Computed values

Q: What does DFT-PBEsol give for ZrTi4N5 (space group Immm)?
A: The density of states within about 0.2 eV of the Fermi level is 0.393 states/eV per atom.

Q: What does PBE+D3(BJ) give for CdHgPF (space group P-6m2)?
A: The density of states within about 0.2 eV of the Fermi level is 0.142 states/eV per atom.

Q: What does DFT (LDA) give for ZrW2TiSi4 (space group Pmm2)?
A: The density of states within about 0.2 eV of the Fermi level is 0.457 states/eV per atom.

Q: What does SCAN give for WReS2Se2 (space group P3m1)?
A: The density of states within about 0.2 eV of the Fermi level is 0.455 states/eV per atom.

Q: What does DFT-PBEsol give for Bi2MnFeO6 (space group R3) (+2% equibiaxial strain in (0001))?
A: The density of states within about 0.2 eV of the Fermi level is 0.397 states/eV per atom, the spin polarisation near the Fermi level is -94.08 %, the largest spin moment on one atom is 3.480 μB, the energy relative to the unstrained cell is 6.747 meV/atom and the mean in-plane stress, positive in tension is 4.927 GPa.

Q: What does DFT (LDA) give for Hg4CBr4 (space group I4/mmm) (lattice fixed to that of Cd4CBr4) (remark: doubtful)?
A: The density of states within about 0.2 eV of the Fermi level is 0.183 states/eV per atom.

Q: What does DFT-r2SCAN give for antiperovskite Mn3GaC (space group Pm-3m)?
A: The density of states within about 0.2 eV of the Fermi level is 0.724 states/eV per atom, the spin polarisation near the Fermi level is -1.39 % and the largest spin moment on one atom is 2.798 μB.
Measurements on it find an ordered moment of 1.8 μB (cubic perovskite type, for Mn, 4.2 K, antiferromagnetic state, neutron diffraction).

Task: estimate the AM05 result for RuNiSi4 (space group R-3m) (under 3 GPa).
Answer: density of states within about 0.2 eV of the Fermi level 0.337 states/eV per atom

Task: estimate the revPBE result for RuCoNiSi6 (space group P3m1).
Answer: density of states within about 0.2 eV of the Fermi level 0.374 states/eV per atom

Task: estimate the optB88-vdW result for MnFeCo3Pd3 (space group Pmmm) (+1.5% shear strain between [100] and [001]).
Answer: density of states within about 0.2 eV of the Fermi level 1.181 states/eV per atom, spin polarisation near the Fermi level -13.95 % and largest spin moment on one atom 2.909 μB

Q: What does DFT (LDA) give for Au3Cu (space group Pm-3m) (+1% uniaxial strain along [001]) (remark: doubtful)?
A: The density of states within about 0.2 eV of the Fermi level is 0.309 states/eV per atom.

Task: estimate the WC result for TiCoCu2 (space group Pmmm) (-0.75% [100] uniaxial strain).
Answer: density of states within about 0.2 eV of the Fermi level 0.615 states/eV per atom, mean Fermi velocity 3.199 10⁵ m/s, spin polarisation near the Fermi level -19.36 % and largest spin moment on one atom 0.614 μB